one-shot HSE06 on r²SCAN+rVV10 orbitals and geometries run on slab model of the orthorhombic Pca21 HfO₂ (010) surface (free-standing, 6 cation layers), polar axis c, with 3 H2O taken up on each face per 26 Å² cell (remark: not checked against measurements; some molecules are loosely bound and turn easily; sensitive to the arrangement of H) finished: IP − IP_bare (each from the bulk valence band edge and averaged over both faces) = -1.42 eV